With hybrid DFT (HSE06), we obtain for an N atom (bonded to 2 H at 1.03 to 1.04 Å, 1 Si at 1.79 Å and 1 Ga at 1.99 Å; bonded to the added H; 1.2 Å into the amorphous Si3N4 from the interface at the metal face (0001) of Al0.25Ga0.75N) at interstitial H (charge +1; 1.8 Å into the amorphous Si3N4 from the interface at the metal face (0001) of Al0.25Ga0.75N) in a stack of Al0.25Ga0.75N with Si3N4 films on its polar faces (remark: one small model of the interface; includes a wider rearrangement of the stack; a bond of the stack has broken) a nitrogen partial atomic charge (IAO scheme, ground state) of -0.81 e.
Calculations on an N atom (bonded to 2 Si at 1.63 to 1.65 Å with an angle of 133°; 2.9 Å from the defect's centre; 0.3 Å into the amorphous Si3N4 from the interface) at interstitial H (charge +1; 2.2 Å into the Si from the interface) in a stack of Si3N4/Si(001) with hybrid DFT (HSE06) (remark: one small model of the interface) yield a nitrogen partial atomic charge (IAO scheme, ground state) of -1.10 e.
With hybrid DFT (HSE06), we obtain for an N atom (bonded to 4 Ga at 1.94 to 2.08 Å; 3.1 Å from the defect's centre; 6.0 Å into the GaN from the interface at the N face (000-1) of GaN) at an N vacancy (charge -1; 6.0 Å into the GaN from the interface at the N face (000-1) of GaN) in a stack of GaN with Si3N4 films on its polar faces (remark: one small model of the interface) a nitrogen partial atomic charge (IAO scheme, ground state) of -0.84 e.
With hybrid DFT (HSE06), we obtain for an added N atom (bonded to 2 O at 1.31 to 1.37 Å and 1 Zn at 2.15 Å; 2.7 Å into the amorphous InGaZnO4 from the interface) at an O vacancy with 2 N in place of 2 O beside it (charge +5; spin moment 1 μB; 1.4 Å into the amorphous InGaZnO4 from the interface) in a stack of amorphous SiO2 on amorphous InGaZnO4 (remark: one small model of the interface; includes a wider rearrangement of the stack; an unsure alignment; atoms move off their sites; the defect has rebonded away from its first site) a nitrogen partial atomic charge (IAO scheme, ground state) of 0.05 e.
With hybrid DFT (HSE06), we obtain for an N atom (bonded to 4 Ga at 1.89 to 1.96 Å; 3.4 Å from the defect's centre; 1.6 Å into the GaN from the interface at the Ga face (0001) of GaN) at an N vacancy with added F (charge 0; 0.4 Å into the GaN from the interface at the Ga face (0001) of GaN) in a stack of Al2O3 on GaN(0001) (remark: one small model of the interface; the glass has partly ordered) a nitrogen partial atomic charge (IAO scheme, ground state) of -0.86 e.